trigonal lithium metaniobate, W at an interstitial site by r2SCAN (remark: the guest may have taken a host atom's site) -> distance from the W atom to its nearest neighbour, O (charge +6) 1.84 Å, distance from the W atom to its nearest neighbour, O (charge +5) 1.85 Å, distance from the W atom to its nearest neighbour, O (charge +2) 1.94 Å
ZrO2 (P42/nmc), W on Zr's site by r2SCAN -> distance from the W atom to its nearest neighbour, O (charge -4) 1.93 Å, displacement of the W atom from the lattice site (charge -4) 0.66 Å